Within r²SCAN+rVV10 with HSE06 band edges, P63/m Ca5P3O12F(0001) on P63/mmc BaAgSb(0001) is found to have a valence band lineup (Ca5P3O12F measured from BaAgSb) of -5.72 eV and a conduction band lineup (Ca5P3O12F measured from BaAgSb) of 1.47 eV.

the Th3P4-type Th3Sb4(110)/cubic Si(110) interface was studied in r²SCAN+rVV10 with HSE06 band edges, where its valence band lineup (Th3Sb4 measured from Si) equals 0.244 eV and its conduction band lineup (Th3Sb4 measured from Si) equals -0.736 eV.

Within r²SCAN+rVV10 with HSE06 band edges, the perovskite NdScO3(100)/tetragonal BaTiO3(110) interface (remark: 4f levels left out) is found to have a valence band lineup (NdScO3 measured from BaTiO3) of -0.173 eV and a conduction band lineup (NdScO3 measured from BaTiO3) of 2.66 eV.

Within r²SCAN+rVV10 with HSE06 band edges, the cubic La2O3(110)/orthorhombic InI(001) interface is found to have a valence band lineup (La2O3 measured from InI) of -2.37 eV and a conduction band lineup (La2O3 measured from InI) of 1.13 eV.

the orthorhombic RuP2(001)/hexagonal MoTe2(0001) interface was studied in r²SCAN+rVV10 with HSE06 band edges, where its valence band lineup (RuP2 measured from MoTe2) equals 0.0401 eV and its conduction band lineup (RuP2 measured from MoTe2) equals -0.122 eV.

Within r²SCAN+rVV10 with HSE06 band edges, the hexagonal CdSe(10-10)/orthorhombic PbBi2S4(100) interface is found to have a valence band lineup (CdSe measured from PbBi2S4) of 0.110 eV and a conduction band lineup (CdSe measured from PbBi2S4) of 0.285 eV.

Within r²SCAN+rVV10 with HSE06 band edges, the tetragonal CaO2(001)/orthorhombic GeS(100) interface is found to have a valence band lineup (CaO2 measured from GeS) of -1.20 eV and a conduction band lineup (CaO2 measured from GeS) of 2.23 eV.

the cubic Cu3NbSe4(100)/cubic BaSnO3(100) interface was studied in r²SCAN+rVV10 with HSE06 band edges, where its valence band lineup (Cu3NbSe4 measured from BaSnO3) equals 1.09 eV and its conduction band lineup (Cu3NbSe4 measured from BaSnO3) equals 0.657 eV.

the perovskite CaSnO3(001)/cubic ZnSe(110) interface was studied in r²SCAN+rVV10 with HSE06 band edges, where its valence band lineup (CaSnO3 measured from ZnSe) equals -2.22 eV and its conduction band lineup (CaSnO3 measured from ZnSe) equals -0.354 eV.

Ibam Ba2ZnAs2(010) on P21/c HfO2(11-1) was studied in r²SCAN+rVV10 with HSE06 band edges, where its valence band lineup (Ba2ZnAs2 measured from HfO2) equals 3.87 eV and its conduction band lineup (Ba2ZnAs2 measured from HfO2) equals -0.675 eV.

the orthorhombic CsCuO(110)/half-Heusler YNiSb(110) interface was studied in r²SCAN+rVV10 with HSE06 band edges, where its valence band lineup (CsCuO measured from YNiSb) equals -1.50 eV and its conduction band lineup (CsCuO measured from YNiSb) equals 0.290 eV.

Within r²SCAN+rVV10 with HSE06 band edges, the tetragonal BaTiO3(100)/cubic KZnF3(100) interface is found to have a valence band lineup (BaTiO3 measured from KZnF3) of 2.01 eV and a conduction band lineup (BaTiO3 measured from KZnF3) of -1.08 eV.

Within r²SCAN+rVV10 with HSE06 band edges, the cubic Cs2SnCl6(111)/hexagonal MoTe2(0001) interface is found to have a valence band lineup (Cs2SnCl6 measured from MoTe2) of -2.71 eV and a conduction band lineup (Cs2SnCl6 measured from MoTe2) of -0.00212 eV.

Within r²SCAN+rVV10 with HSE06 band edges, Fm-3m NaF(100) on P-1 HfZrO4(001) [baddeleyite (001)] is found to have a valence band lineup (NaF measured from HfZrO4) of -2.42 eV and a conduction band lineup (NaF measured from HfZrO4) of 1.04 eV.

the rhombohedral MgTiO3(01-12)/rhombohedral Sr3P2O8(01-12) interface was studied in r²SCAN+rVV10 with HSE06 band edges, where its valence band lineup (MgTiO3 measured from Sr3P2O8) equals 0.400 eV and its conduction band lineup (MgTiO3 measured from Sr3P2O8) equals -1.87 eV.

Within r²SCAN+rVV10 with HSE06 band edges, Pmn21 Cu2CdSiS4(010) on I-42d CuPN2(110) is found to have a valence band lineup (Cu2CdSiS4 measured from CuPN2) of 0.0570 eV and a conduction band lineup (Cu2CdSiS4 measured from CuPN2) of -0.874 eV.